DFT results

Q: What does r²SCAN+U give for rhombohedral NiCr₂GeO₆ (R3, No. 146)?
A: The highest magnetic moment on any atom is 2.42 Bohr magnetons, the saturation magnetic polarisation Js is 0.00 T and the energy of the lowest non-ferromagnetic order relative to the ferromagnetic state is -54 meV per magnetic atom.

Q: What does r2SCAN give for monoclinic K₄CuSb₃ (P2₁, No. 4)?
A: The net spin moment is 0.00 μB/atom.

Q: What does r2SCAN give for tetragonal BiFeO₄ (I4₁md, No. 109)?
A: The volumetric mass density is 7.52 g cm⁻³, the energy above the lowest-energy combination of other phases is 78 meV per atom and the crystal binding energy relative to isolated atoms is 4.23 eV per atom.

Task: estimate the r2SCAN result for TiIn2Sn (Pmma).
Answer: enthalpy of formation -0.18 eV per atom